Simulation summary

formula, symmetry, system, functional, remark, result
cubic Ge, Fd3̄m, "interstitial Co at the perfect screw dislocation, Burgers vector 1/2⟨110⟩, line along ⟨110⟩, core structure: glide set, reconstructed with a double period, one defect per 16.1 Å of line", HSE06 on r2SCAN geometries, not checked against measurements; an electronic state is unsure, "thermodynamically stable defect charge state at the core, EF at 48% of the band gap above the VBM 0.00 e; lowest-formation-energy charge state in the bulk crystal, EF − EV = 48% of Eg 1 e; core-site defect level (+1/0) above bulk Ev 0.27 eV"
interstitial Co in amorphous GeSe, -, Fermi level in the centre of the gap, HSE06 on r2SCAN geometries, not checked against measurements; a learned potential made the glass; an electronic state is unsure, charge state with the lowest formation energy 0.00 e
interstitial Ir in amorphous Al₂SiO₅, -, Fermi level in the centre of the gap, r2SCAN+rVV10 on r2SCAN geometries, not checked against measurements; a learned potential made the glass, charge state with the lowest formation energy 0.00 e
extra Ta atom in fluorosilicate glass (SiOF) with 7% F, -, Fermi level in the centre of the gap, DD-PBE0 on r2SCAN geometries, not checked against measurements; the glass is a bond-switching model; no lower charge was tried, charge state with the lowest formation energy 1 e
cubic GaAs, F4̄3m, "Mn on Ga's site at the Ga core of the Lomer edge dislocation, Burgers vector 1/2⟨110⟩, line along ⟨110⟩, glide plane (001), core structure: 5/7 ring, one defect per 16.0 Å of line", HSE06 on r2SCAN geometries, not checked against measurements; the crystal between the cell's cores is strongly sheared, "thermodynamically stable defect charge state at the core, EF at 47% of the band gap above the VBM -1 e; lowest-formation-energy charge state in the bulk crystal, EF − EV = 47% of Eg -1 e; charge transition level ε(0/-1) in the bulk, relative to the VBM 0.09 eV"
cubic C, Fd3̄m, "interstitial B at the 90° Shockley partial, Burgers vector 1/6⟨112⟩, line along ⟨110⟩, glide plane (111), core structure: glide set, with the double-period reconstruction, one defect per 10.1 Å of line", HSE06 on r2SCAN geometries, not checked against measurements, "lowest-formation-energy charge state in the dislocation core, EF at midgap 0.00 e; thermodynamically stable defect charge state in bulk, midgap Fermi level -1 e; core-site defect level (+1/0) above bulk Ev 1.09 eV; core-site defect level (0/-2) above bulk Ev 3.36 eV; core-site defect level (-2/-3) above bulk Ev 4.57 eV; charge transition level ε(+1/0) in the bulk, relative to the VBM 1.15 eV"
interstitial Ba atom in porous organosilicate glass (SiCOH) with two methyls per three Si atoms, -, Fermi level in the centre of the gap, PBEsol on r2SCAN geometries, not checked against measurements; the glass is a bond-switching model, charge state with the lowest formation energy 2 e
SiC, F-43m, "V on Si's site at the C core of the 90° Shockley partial, Burgers vector 1/6⟨112⟩, line along ⟨110⟩, glide plane (111), core structure: glide set, with the double-period reconstruction, one defect per 12.3 Å of line", HSE06 on r2SCAN geometries, not checked against measurements, "lowest-formation-energy charge state in the dislocation core, EF at midgap 0.00 e; thermodynamically stable defect charge state in bulk, midgap Fermi level 1 e; core-site defect level (+1/0) above bulk Ev 0.78 eV; core-site defect level (0/-1) above bulk Ev 1.86 eV; charge transition level ε(+1/0) in the bulk, relative to the VBM 1.16 eV; charge transition level ε(0/-1) in the bulk, relative to the VBM 2.08 eV"
interstitial Sr in amorphous HfO₂, -, Fermi level in the centre of the gap, PBEsol on r2SCAN geometries, not checked against measurements; a learned potential made the glass, charge state with the lowest formation energy 2 e
interstitial Ge in amorphous Si₄O₅N₂, -, Fermi level in the centre of the gap, r2SCAN+rVV10 on r2SCAN geometries, not checked against measurements; a learned potential made the glass; no lower charge was tried, charge state with the lowest formation energy 0.00 e
cubic InP, F4̄3m, "Cu on In's site at the P core of the 30° Shockley partial, Burgers vector 1/6⟨112⟩, line along ⟨110⟩, glide plane (111), core structure: glide set, with its core atoms paired along the line, one defect per 16.7 Å of line", HSE06 on r2SCAN geometries, not checked against measurements, "lowest-formation-energy charge state in the dislocation core, EF at midgap -1 e; thermodynamically stable defect charge state in bulk, midgap Fermi level -2 e; charge transition level ε(0/-1) in the bulk, relative to the VBM 0.21 eV; charge transition level ε(-1/-2) in the bulk, relative to the VBM 0.65 eV"
interstitial Ca in amorphous HfO₂, -, Fermi level in the centre of the gap, PBEsol on r2SCAN geometries, not checked against measurements; a learned potential made the glass; this method may prefer other sites, charge state with the lowest formation energy 2 e
isolated Rh atom dissolved interstitially in an amorphous Si-rich SiN:H dielectric (H atomic fraction 13%), -, Fermi level in the centre of the gap, r2SCAN+rVV10 on r2SCAN geometries, not checked against measurements; the glass is a bond-switching model; no lower charge was tried, charge state with the lowest formation energy -1 e
"interstitial Sn atom in amorphous hydrogenated silicon carbonitride, a-SiCN:H, containing 21 at.% H", -, Fermi level in the centre of the gap, PBEsol on r2SCAN geometries, not checked against measurements; the glass is a bond-switching model; no lower charge was tried; the guest binds to a flaw of the glass in some cells; this method may prefer other sites, charge state with the lowest formation energy 0.00 e
interstitial Zn in amorphous La₂O₃, -, Fermi level in the centre of the gap, r2SCAN+rVV10 on r2SCAN geometries, not checked against measurements; a learned potential made the glass, charge state with the lowest formation energy 2 e
interstitial Mo in amorphous Al₂SiO₅, -, Fermi level in the centre of the gap, r2SCAN+rVV10 on r2SCAN geometries, not checked against measurements; a learned potential made the glass; a higher charge may be more stable, charge state with the lowest formation energy 2 e